optB88-vdW on rev-vdW-DF2 geometries gives an ordered monolayer of the carboxylic acid C12H24O2 (R-COOH → RCOO* + H*, R = undecyl, H* on a surface anion) on adsorbate-free rutile-type SnO2(110) (remark: this kind of calculation missed its lab check; sensitive to the slab's thickness; at one density or more, not every molecule is bonded to the surface; at one density or more, protons moved, so the layer isn't quite the equation's product) a packing density with the lowest energy per molecule (out of 2.33, 3.11 and 4.66) of 2.33 molecules/nm². BEEF-vdW on rev-vdW-DF2 geometries gives an ordered monolayer of the phosphonic acid C12H11O3P (R-PO(OH)2 → RPO3H* + ½ H2, R = biphenyl-4-yl) on unmodified rhodium (111) (remark: this kind of calculation missed its lab check) a packing density with the lowest energy per molecule (out of 3.22, 4.02 and 4.6) of 4.02 molecules/nm². optB88-vdW on rev-vdW-DF2 geometries gives an ordered monolayer of the phosphonic acid C8H19O3P (R-PO(OH)2 → RPO3* + H2, R = octyl) on unmodified silver (111) (remark: this kind of calculation missed its lab check) a packing density with the lowest energy per molecule (out of 3.47, 3.97 and 4.63) of 3.47 molecules/nm². optB88-vdW on rev-vdW-DF2 geometries predicts that an ordered monolayer of the phosphonic acid C8H19O3P (R-PO(OH)2 → RPO3H* + ½ H2, R = octyl) on unmodified ruthenium (10-10) (remark: this kind of calculation missed its lab check) has a packing density with the lowest energy per molecule (out of 3.49 and 4.36) of 4.36 molecules/nm². rev-vdW-DF2 gives an ordered monolayer of the phosphonic acid C12H27O3P (R-PO(OH)2 → RPO3* + H2, R = dodecyl) on unmodified iridium (111) (remark: this kind of calculation missed its lab check) a packing density with the lowest energy per molecule (out of 3.93, 4.49 and 5.24) of 4.49 molecules/nm². optB88-vdW on rev-vdW-DF2 geometries gives an ordered monolayer of the thiol C6H6S (R-SH → RS* + H*, R = phenyl, H* on a surface anion) on bare (001)-oriented monoclinic ZrO2 surface (remark: this kind of calculation missed its lab check) a packing density with the lowest energy per molecule (out of 2.48 and 3.73) of 2.48 molecules/nm². rev-vdW-DF2 gives an ordered monolayer of the phosphonic acid C11H25O3P (R-PO(OH)2 → RPO3H* + ½ H2, R = undecyl) on bare Pt(111) (remark: this kind of calculation missed its lab check; at one density or more, includes a rearrangement of the surface) a packing density with the lowest energy per molecule (out of 3.75, 4.28 and 5) of 3.75 molecules/nm². BEEF-vdW on rev-vdW-DF2 geometries predicts that an ordered monolayer of the thiol C7H8S (R-SH → RS* + H*, R = benzyl, H* on a surface anion) on adsorbate-free rutile-type TiO2(110) (remark: this kind of calculation missed its lab check; sensitive to the slab's thickness; at one density or more, not every molecule is bonded to the surface; at one density or more, protons moved, so the layer isn't quite the equation's product) has a packing density with the lowest energy per molecule (out of 2.61, 3.49 and 5.23) of 3.49 molecules/nm². r2SCAN+rVV10 on rev-vdW-DF2 geometries gives an ordered monolayer of the amine C8H19N (R-NH2 → RNH2*, R = octyl) on bare Ti(0001) (remark: this kind of calculation missed its lab check; r2SCAN+rVV10's magnetism here may be an artefact; at one density or more, without spin, though the layer may be magnetic) a packing density with the lowest energy per molecule (out of 3.85, 4.49 and 5.39) of 3.85 molecules/nm². BEEF-vdW on rev-vdW-DF2 geometries predicts that an ordered monolayer of the carboxylic acid C11H5F17O2 (R-COOH → RCOO* + ½ H2, R = 1H,1H,2H,2H-perfluorodecyl) on bare NiAl(110) (remark: this kind of calculation missed its lab check) has a packing density with the lowest energy per molecule (out of 2.47, 2.89 and 3.46) of 2.89 molecules/nm². BEEF-vdW on rev-vdW-DF2 geometries gives an ordered monolayer of the carboxylic acid C8H8O2 (R-COOH → RCOO* + ½ H2, R = benzyl) on bare TiN(100) (remark: this kind of calculation missed its lab check) a packing density with the lowest energy per molecule (out of 3.2, 3.74 and 4.48) of 3.20 molecules/nm². BEEF-vdW on rev-vdW-DF2 geometries predicts that an ordered monolayer of the aminosilane C8H21NSi (O-H* + R-SiMe2(NMe2) → O-SiMe2R* + HNMe2, R = butyl) on hydroxylated α-Al2O3(1-102), with 4.1 terminal OH and 4.1 bridging OH per nm² (remark: this kind of calculation missed its lab check) has a packing density with the lowest energy per molecule (out of 2.05 and 2.74) of 2.05 molecules/nm².